Simulation summary

HSE run on beta-Si3N4, B substitutional on Si paired with a P substitutional on Si, charge +1, spin 1/2, about C1 symmetry, nucleus: B with 4 N at 1.56 to 1.71 Å, part of the defect, 1.71 Å from the atom with the most spin (remark: the sign means little, as η is near 1) finished: ¹¹B nuclear quadrupole coupling eQV_zz/h = -1.05 MHz, EFG asymmetry parameter η = 0.93
rev-vdW-DF2//r²SCAN+rVV10 run on amorphous Al2O3 with 7.2 OH per 100 Å² of surface, reaction [C4H10O3Si]H* + MoO2Cl2 → [C4H10O3Si]MoO2Cl* + HCl at a full inhibitor layer of butyltrihydroxysilane (bound by Si(nBu)(OH)3 + OH* → SiC4H11O3* + H2O; 3.6 per nm²), simulation cell cross-section 1.11 nm² (remark: not checked against measurements; one patch of a glass that a learned potential made; the slab has a lower form) finished: reaction energy between isolated reactants and isolated products = 0.06 eV
rev-vdW-DF2 run on individual Au adatom on the bare Ta-terminated (0001) face of θ-phase TaN (remark: the same calculation in r2SCAN+rVV10 missed its lab check on barriers) finished: Ea for hopping along the fast-diffusion direction = 0.289 eV
PBE0-D3(BJ) on r²SCAN+rVV10 geometries run on amorphous AlN, reaction Al-N + NH3 → Al-NH2 + H-N of one molecule with one Al-N bond, at one 1.84 Å bond picked as typical, with the attacked Al bonded to 4 N, and the leaving N to 4 Al at angles of 85°, 126° and 129° to the bond (remark: not checked against measurements; a learned potential made the glass; other bonds change too; the search is unsure in glasses with a metal; includes a lasting rearrangement of the glass) finished: initial-state energy (molecule next to the bond) referenced to the free gas and the bare glass = 1.85 eV
HSE run on InGaZnO4 in P2/m, F on O's site next to Li on Zn's site, Ga and Zn ordered in rows, charge +2, spin 1, on the O site with 3 In and 1 Zn at a mean 2.12 Å, about C1 symmetry, nucleus: In with 6 O at 2.14 to 2.23 Å, 4.56 Å from the atom with the most spin (remark: the isotropic part lacks core polarization) finished: ¹¹⁵In HFC tensor principal value closest to zero = -14.3 MHz, ¹¹⁵In A-tensor principal component (middle in magnitude) = -14.8 MHz, principal ¹¹⁵In hyperfine coupling constant of largest magnitude = -15.2 MHz
transition-state theory on optB88-vdW//r²SCAN+rVV10 run on amorphous HfO2 with 6.7 OH per 100 Å² of surface, reaction O-H* + HfCp(NMe2)3 → O-Hf(C5H5)(NMe2)2* + HNMe2 (HfCp(NMe2)3 = (cyclopentadienyl)tris(dimethylamido)hafnium) at a full inhibitor layer of CF3COOH (bound by CF3COOH + OH* → C2O2F3* + H2O; 4.2 per nm²), surface cell area 1.19 nm², p = 10 Pa (remark: not checked against measurements; an unconfirmed saddle; one patch of a glass that a learned potential made; with estimated vibrations) finished: Arrhenius activation energy of the surface reaction starting from the adsorbed state at 250 °C = 1.53 eV, log10 k_fwd (k_fwd in s⁻¹, adsorbed reactant) at 250 °C = -4.1, log10 of the reactive sticking coefficient at 250 °C = -14.8
r²SCAN run on Cl at the Σ17 (410)[001] symmetric tilt grain boundary in fcc Cu, substitutional (Cu replaced), solute loading 1.26 atoms per nm² finished: shortest Cl–Cu interatomic distance = 2.25 Å, Cl solute Bader net charge = -0.61 e, expansion normal to the boundary relative to the clean boundary = 0.11 Å
r²SCAN+rVV10 run on polar orthorhombic (Pca21) HfO2 with Gd on 6.25% of the cation sites and compensating vacancies on 1.56% of the O sites, (001) film at +2% biaxial strain, one quasi-random Hf30Gd2O63 cell finished: volume per cation site = 34.52 Å³, mean polar displacement of the anions from their fluorite sites = 0.253 Å, σ∥ (mean in-plane stress, tensile positive) = 8.2 GPa
r²SCAN on HSE06 geometries run on Si-I, Zn substitutional paired with interstitial F, charge +1, spin 1, about Cs symmetry, nucleus: Si with 3 Si at 2.32 to 2.34 Å and 1 Zn at 2.42 Å, 4.2 Å from the atom with the most spin, mean of 2 alike (remark: the ground state is unsure; not fully relaxed; sensitive to the k-mesh) finished: ∫(ρ↑ − ρ↓) dV over the atom's Voronoi cell = 0.191 electrons
optB88-vdW//rev-vdW-DF2 run on dissociation of adsorbed AlH3Cl into AlH3* and Cl* on Al-terminated θ-CuAl2(001) (remark: the same calculation in rev-vdW-DF2 missed its lab check) finished: Ea from the adsorbed reactant = 0.32 eV
r²SCAN+rVV10 run on antipolar o-ZrO2 (100) film (Pbca, freestanding, 3 cation layers thick), Miller indices referred to a 10.1 × 5.3 × 5.1 Å cell, clean surface (remark: not checked against measurements; it may have no barrier to the lower form; only metastable) finished: interlayer separation Δz between cation planes 1 and 2 (plane 1 on the higher-vacuum-level side) = 2.657 Å, interlayer separation Δz between cation planes 2 and 3 (plane 1 on the higher-vacuum-level side) = 2.326 Å
r²SCAN on HSE06 geometries run on 4H-SiC, Ge substitutional on Si paired with a C vacancy, 4H polytype, charge +1, spin 1/2, on the hexagonal site of Si and the quasi-cubic site of C, about Cs symmetry, nucleus: C with 4 Si at 1.85 to 1.91 Å, 3.74 Å from the atom with the most spin, mean of 2 alike (remark: in a test radical the isotropic part was over 25% off the all-electron value) finished: ¹³C isotropic hyperfine parameter a_iso = 19.7 MHz, dipolar part of the ¹³C hyperfine interaction, (A∥ − A_iso)/2 = 2.49 MHz
HSE06 on r²SCAN geometries run on non-crystalline In–Ga–Zn oxide with [In]:[Ga]:[Zn] = 1:2:1, O atom (bonded to 2 In and 1 Ga; 3.22 Å from the defect) at an O vacancy (charge 0; the missing O was bonded to 1 In, 2 Ga and 1 Zn; nearest metals Ga at 1.6 Å, In at 1.7 Å, Ga at 2.5 Å, Zn at 2.6 Å and In at 3.8 Å) (remark: such values missed their lab check; a learned potential made the glass) finished: ¹⁷O QCC (C_Q) = 4.54 MHz
r²SCAN+rVV10 run on amorphous SiO2 with 4.1 OH per 100 Å² of surface, reaction O-H* + Hf(MeCp)2Me2 → O-Hf(MeCp)2Me* + CH4 (Hf(MeCp)2Me2 = dimethylbis(methylcyclopentadienyl)hafnium), simulation cell cross-section 1.45 nm² (remark: one patch of a glass that a learned potential made; the slab has a lower form) finished: Bader charge on the reacting H atom in the transition state = 0.50 e, Bader charge on the reacting Hf atom in the transition state = 2.17 e, Bader charge on the reacting C atom in the transition state = -0.48 e
r²SCAN run on wurtzite GaN with Gd on 16.7% of the cation sites, (0001) film at -2% biaxial strain, one quasi-random Ga40Gd8N48 cell, uniform polarization reversal through the layered hexagonal structure finished: Psp (half the switching charge along c) = 129.2 μC/cm²
harmonic transition-state theory on optB88-vdW//rev-vdW-DF2 run on reaction Ni(CO)4* → Ni(CO)3* + CO* on Al/Ni-terminated NiAl(110) precovered with 3.2 CH3 per nm², cell cross-section 0.94 nm^2 (remark: the same calculation in rev-vdW-DF2 missed its lab check on clean surfaces' barriers; it may split as it lands; may be too fast, as any rise to the separated fragments isn't counted) finished: log10 kf(200 °C) in s⁻¹ = 11.9, log10 kf(300 °C) in s⁻¹ = 12.0, log10 kf(400 °C) in s⁻¹ = 12.1
ωB97X-D3(BJ) run on gaseous Ag(N2), name: (dinitrogen)silver finished: distance between the central Ag atom and a coordinating N atom = 3.436 Å
GGA-PBEsol run on wurtzite GaN doped with 8.33% Sb on the cation sites, zero external stress, random alloy modelled by one Ga44Sb4N48 SQS (remark: not checked against measurements; the gap is narrow, which makes responses unsure) finished: vL along c at constant D = 7.30 km s⁻¹
r²SCAN+rVV10 run on bare GaN(10-10), etch step (*N)2(*NH)GaCl → the surface without it + GaCl(g) (GaCl leaving; once the site has reacted with 1 HCl), 0.99 nm² cell (remark: not checked against measurements) finished: ΔEr (final state: separated products) = 6.64 eV, E_des of the gaseous product = 3.13 eV
ωB97X-D3(BJ) run on the gas-phase ligand exchange SiHCl3 + AlH(CH3)2 → SiH2Cl2 + Al(CH3)2Cl finished: R_Si–Cl (reacting bond in reactant 1) = 2.03 Å, Mayer bond order of the reacting Si-Cl bond in the first reactant = 1.22, first reactant's Hirshfeld charge on silicon = 0.35 e, Al–H bond length (reacting bond, second reactant) = 1.59 Å, Mayer bond order of the second reactant's reacting aluminum–hydrogen bond = 0.94, Al Hirshfeld charge (reactant 2) = 0.55 e
CCSD(T)//ωB97X-D3(BJ) run on the gas-phase ion-pair formation e⁻ + LuI2 → LuI⁺ + I⁻ + e⁻ (remark: not checked against measurements) finished: 0 K thermochemical limit for the reaction = 7.04 eV
r²SCAN+rVV10 run on ZrO2:Ga (Pca2₁, 6.25% cation-site substitution, 1.56% of O sites vacant for charge balance), (111) growth plane, 0% biaxial strain, disorder represented by a single quasi-random Zr30Ga2O63 supercell (remark: not checked against measurements) finished: mean static relative permittivity at constant strain = 28.2, low-frequency dielectric constant along the growth direction at constant strain = 29.8, mean optical dielectric constant = 4.98, static k value along the long a-axis at fixed strain = 21.2, ε22^S (static) = 27.7, static dielectric constant along the polar c axis at fixed strain = 35.6
r²SCAN ΔSCF on r²SCAN+rVV10 geometries run on pristine Ir(111), surface Ir atom (bonded to 9 Ir, and to Mo of the adsorbate; 0.2 Å above the adsorbate-free surface's top heavy atom) beside the adsorbed product of the step MoF6 → MoF5* + F*, coverage 0.98 × 10¹⁴ cm⁻² (remark: its lab check passed, but had no case like this; the product may have lower forms) finished: EB(Ir 4f7/2) (EF = 0, calibrated to one experimental line) = 60.95 eV, binding energy offset of the iridium 4f7/2 photoemission peak from the substrate's own peak = 0.14 eV, initial-state term of ΔEB(Ir 4f7/2) relative to the substrate line = -0.16 eV, final-state component of the Ir 4f7/2 CLS (referenced to the substrate line) = 0.30 eV
rev-vdW-DF2 run on cyclo[C(CH2CH3)(O)CCHCHCHCH]* on Mo(321) finished: shortest O–Mo bond length between adsorbate and surface = 2.09 Å, shortest C–Mo bond length between adsorbate and surface = 2.29 Å, longest C–C bond in the adsorbed species = 1.54 Å, C–O bond length in the adsorbate = 1.46 Å